Simulation summary

barium strontium niobium oxide (BaSrNb₂O₆) (P4/mmm, No. 123) by r2SCAN => D(E_F) 0.250 states/eV per atom
Cu5CoSn2 (Pmm2), at 10 GPa by PBE => D(E_F) 0.492 states/eV per atom
gamma′-NiFe₃N, +0.75% uniaxial strain along [110] by PBEsol (remark: doubtful) => D(E_F) 1.057 states/eV per atom
platinum nickel germanide (PtNi₃Ge₄) (Pm, No. 6), +3% biaxial strain in the (001) plane by PBE => D(E_F) 0.305 states/eV per atom, energy relative to the unstrained structure 15.04 meV per atom, avg. in-plane stress (+ = tension) 5.364 GPa
cobalt boride (CoB) (Cmcm, No. 63), +1.2% uniaxial strain along [100] by PBE => D(E_F) 0.357 states/eV per atom, mean carrier speed at the Fermi energy 3.115 10⁵ m/s, energy relative to the unstrained structure 0.905 meV per atom, uniaxial tensile stress (negative in compression) 3.178 GPa
tin cadmium telluride (SnCdTe₂) (P4/nmm, No. 129), at 4 GPa by PBEsol => D(E_F) 0.273 states/eV per atom
hafnium zirconium nitride (HfZrN₂) (P-6m2, No. 187), on the lattice of HfTiN2 by PBE => D(E_F) 0.240 states/eV per atom
Ca-Ag compound CaAg₅ (P6/mmm, No. 191), on the lattice of SrAg5 by AM05 => D(E_F) 0.387 states/eV per atom